r2SCAN+rVV10 run on CdCsP (No. 129) finished: atomic volume = 29.0 A^3/atom
r2SCAN run on Na2CN2 (C2/m) finished: ρ = 2.25 g/cm^3, energy above the convex hull of competing phases = -163 meV per atom, cohesive energy = 4.46 eV/atom